Calculated properties

Cd2GeSe4 in I-42m, (101) surface, d_slab = 5.2 Å | HSE | CBM depth below vacuum 3.6 eV
cubic Y2O3 in Ia-3, ruthenium-for-yttrium substitution (site 1 of 2), 1/16 substitution | r²SCAN | unit cell dimension a 10.55 Å | average nearest-neighbor distance at the 6-coordinate dopant site 2.141 Å | volume change per atom -1.808 %
BaSnS3 in Pnma | HSE | computed energy band gap 1.8 eV
KNdW2O8 in C2/m | DD-RSH-CAM (remark: doubtful) | computed largest spacing between adjacent energy levels near the Fermi level 6.310 eV | computed energy of the lowest unoccupied state relative to the highest occupied state 6.310 eV